Computed values

* intermetallic Ti3MoPb2 (space group Cmmm, no. 65): SevenNet-l3i5 (machine-learned potential) volume per atom 18.8 Å³ per atom